First-principles data

We ran r²SCAN on Zn$_4$Mg$_3$Se$_7$ (#160) and found that its hole effective mass (harmonic mean over directions) is 0.447 m_e, its Voigt–Reuss–Hill shear modulus is 23.09 GPa, its modulus of elasticity (Hill average) is 61.08 GPa, its elastic constant C$_{11}$ is 95.04 GPa and its elastic constant C$_{12}$ is 40.96 GPa.
When BiZnBaNa (#216) is calculated with r²SCAN (remark: doubtful), the hole effective mass (harmonic mean over directions) is 0.805 m_e.
When K$_2$CsAsO$_4$ (#121) is calculated with WC (remark: doubtful), the hole effective mass (harmonic mean over directions) is 3.725 m_e.
We ran LDA on TaLi$_7$O$_6$ (#146) ((10$\bar{1}$0)-plane biaxial strain: +0.5%) (remark: doubtful: the differences between the cells may be largely numerical noise or rounding) and found that its hole effective mass (harmonic mean over directions) is 1.178 m_e.
When Cs$_6$TeSO$_8$F$_2$ (#216) ((111)-plane biaxial strain: +1.5%) is calculated with r²SCAN (remark: doubtful), the hole effective mass (harmonic mean over directions) is 4.366 m_e.
When ZnCdMgS$_3$ (#186) is calculated with r²SCAN, the hole effective mass (harmonic mean over directions) is 0.682 m_e.
When Cu$_2$SrO$_2$ (#141) ((100) in-plane biaxial strain of +2%, no out-of-plane cell relaxation) is calculated with r²SCAN, the hole effective mass (harmonic mean over directions) is 0.866 m_e, the energy relative to the unstrained structure is 7.404 meV per atom and the ⟨σ$_∥$⟩ (tension positive) is 4.131 GPa.
When AlGaP$_2$ (#156) is calculated with TM, the hole effective mass (harmonic mean over directions) is 0.351 m_e.
We ran optB86b-vdW on CH$_2$ClI (#33) and found that its hole effective mass (harmonic mean over directions) is 2.720 m_e.
We ran GLLB-SC on Y$_4$SnS$_7$ (#164) and found that its hole effective mass (harmonic mean over directions) is 1.639 m_e.
When Cu2Ga2SiGeSe8 (C2) is calculated with r²SCAN, the hole effective mass (harmonic mean over directions) is 0.416 m_e.
When Ga$_4$AlNP$_4$ (#1) ((001) in-plane biaxial strain of -2.4%, no out-of-plane cell relaxation) is calculated with AK13, the hole effective mass (harmonic mean over directions) is 0.477 m_e.